DFT results

HSE06 predicts that Al2CS (I-42d) has a theoretical VBM–CBM gap of 2.52 eV. HSE06 gives Ce2PI2 (P-3m1) a theoretical VBM–CBM gap of 0.00 eV.